First-principles data

- TiN(111) with θ(O) = 1 at the next N sites and θ(H) = 1/3 on top of the O, reaction O-H* + Hf(OtBu)4 → O-Hf(OtBu)3* + tBuOH (Hf(OtBu)4 = tetrakis(tert-butoxo)hafnium), 1.62 nm² cell: optB88-vdW//r2SCAN+rVV10 (remark: not checked against measurements; the gaseous product is hardly bound there) reaction energy (from the separated reactants to the adsorbed products) -1.74 eV
- α-cristobalite SiO2(101) with 4.9 OCH3 per nm², reaction C-H* + RuO4 → C-(RuO4·H)*, 1.63 nm² cell: ωB97M-V//r2SCAN+rVV10 (remark: not checked against measurements) reaction energy (from the separated reactants to the adsorbed products, with the surface annealed) -2.93 eV
- a-HfO2 with a surface OH coverage of 6.7 per nm², reaction [C2H5O]* + Hf(NEtMe)4 → NEtMe* + [C2H5O]Hf(NEtMe)3 (Hf(NEtMe)4 = tetrakis(ethylmethylamido)hafnium) at a full inhibitor layer of ethanol (bound by EtOH + OH* → C2H5O* + H2O; 5.9 per nm²), less one molecule per cell,, 1.19 nm² cell: optB88-vdW//r2SCAN+rVV10 (remark: not checked against measurements; one patch of a glass that a learned potential made) reaction energy (from the separated reactants to the adsorbed products) -0.84 eV
- distorted cubic TaN(100), bare, reaction Hf(NMe2)4 → C8H23HfN4* + H* (by C-H scission, on the surface's metal atoms; Hf(NMe2)4 = tetrakis(dimethylamido)hafnium) at a full inhibitor layer of 3-hexyne (bound by hexyne → C6H9* + ½ H2; 3.2 per nm²), less one molecule per cell,, 1.54 nm² cell: optB88-vdW//r2SCAN+rVV10 (remark: not checked against measurements; its electronic state is in doubt; the ideal slab's distortion is peculiar to this cell) reaction energy (from the separated reactants to the adsorbed products) -0.98 eV
- Mo native oxide, modeled as a-MoO3 with 4.1 OH/nm², reaction O-H* + Ru(EtCp)2 → O-Ru(EtCp)* + EtCpH (Ru(EtCp)2 = bis(ethylcyclopentadienyl)ruthenium) at a full inhibitor layer of (dimethylamino)trimethylsilane (bound by SiMe3(NMe2) + H* → SiC3H9* + C2H7N; 2.7 per nm²), less one molecule per cell,, 1.46 nm² cell: HSE06-D3(BJ)//r2SCAN+rVV10 (remark: not checked against measurements; one patch of a glass that a learned potential made) reaction energy (from the separated reactants to the adsorbed products) 0.21 eV, reaction energy (from the separated reactants to the separated products) 1.60 eV
- clean W(110) surface, reaction C4H4N* + H2 → pyrrole + H* at a full inhibitor layer of pyrrole (bound by pyrrole → C4H4N* + ½ H2; 4.7 per nm²), 1.48 nm² cell: RPBE//r2SCAN+rVV10 (remark: r2SCAN+rVV10 missed its lab check on layers' densities and losses) reaction energy (from the separated reactants to the adsorbed products) -0.34 eV, reaction energy (from the separated reactants to the separated products) -1.14 eV, desorption energy of the gaseous product -0.80 eV
- bare Mo(110), reaction CH3O3S* + H2 → MeSO3H + H* at a full inhibitor layer of methanesulfonic acid (bound by MeSO3H → CH3SO3* + ½ H2; 5.9 per nm²), 1.54 nm² cell: optB88-vdW//r2SCAN+rVV10 (remark: r2SCAN+rVV10 missed its lab check on layers' densities and losses) reaction energy (from the separated reactants to the adsorbed products) 0.26 eV, reaction energy (from the separated reactants to the separated products) 1.60 eV, desorption energy of the gaseous product 1.34 eV
- amorphous-like RuO2 layer on Ru(0001) with 3.8 surface OH per nm² (modelling Ru's native oxide), reaction Ru(EtCp)2 → C14H17Ru* + H* (by C-H scission; Ru(EtCp)2 = bis(ethylcyclopentadienyl)ruthenium) at a full inhibitor layer of bis(dimethylamino)dimethylsilane (bound by SiMe2(NMe2)2 + H* → SiC4H12N* + C2H7N; 1.9 per nm²), 1.57 nm² cell: r2SCAN+rVV10 (remark: not checked against measurements; one patch of a glass that a learned potential made) reaction energy (from the separated reactants to the adsorbed products) 1.61 eV
- (0001) face of ruthenium with atomic oxygen adsorbed in one of every four hcp hollows (2×2 periodicity), reaction HfCl4 → HfCl3* + Cl* at a full inhibitor layer of butanethiol (bound by BuSH → C4H9S* + ½ H2; 5.7 per nm²), 1.76 nm² cell: optB88-vdW//r2SCAN+rVV10 (remark: not checked against measurements; the inhibitors move aside, over an unknown barrier) reaction energy (from the separated reactants to the adsorbed products) 1.65 eV
- clean Cu(111) surface, reaction Ta(NtBu)(NMe2)3 → Ta(NtBu)(NMe2)2* + NMe2* (Ta(NtBu)(NMe2)3 = (tert-butylimido)tris(dimethylamido)tantalum) at a full inhibitor layer of butanethiol (bound by BuSH → C4H9S* + ½ H2; 6.1 per nm²), less one molecule per cell,, 1.48 nm² cell: optB88-vdW//r2SCAN+rVV10 (remark: not checked against measurements; a product has no bond to the surface, and might desorb; a surface atom is drawn up, over an unknown barrier; includes a rearrangement of the surface; the inhibitors move aside, over an unknown barrier) reaction energy (from the separated reactants to the adsorbed products) 0.70 eV
- clean Co(0001) surface, reaction Ru(acac)2(CO)2 → C12H13O6Ru* + H* (by C-H scission; Ru(acac)2(CO)2 = bis(acetylacetonato)dicarbonylruthenium), 1.47 nm² cell: RPBE//r2SCAN+rVV10 (remark: not checked against measurements) reaction energy (from the separated reactants to the adsorbed products, with the surface annealed) 1.33 eV
- a-Al2O3 with a surface OH coverage of 7.2 per nm², reaction C8H11O2Si* + H2 → C8H12O2Si + H* at a full inhibitor layer of trimethoxy(phenyl)silane (bound by SiPh(OMe)3 + H* → SiC8H11O2* + CH4O; 1.8 per nm²), 1.11 nm² cell: HSE06-D3(BJ)//r2SCAN+rVV10 (remark: r2SCAN+rVV10 missed its lab check on layers' densities and losses; one patch of a glass that a learned potential made; the slab has a lower form) reaction energy (from the separated reactants to the separated products) 2.41 eV
- AlN(0001), with NH2 on three in four of the top Al atoms and NH3 on the rest, carrying the product of Ru(PhEt)(Et-chd) → Ru(PhEt)* + Et-chd, reaction Ru(PhEt)* + H2 → Ru(H2)* + PhEt (with the co-reactant's H-H bond parted), 1.00 nm² cell: HSE06-D3(BJ)//r2SCAN+rVV10 (remark: not checked against measurements; the polar slab has an unscreened field; the precursor's own reaction is doubtful) reaction energy (from the separated reactants to the separated products) 0.62 eV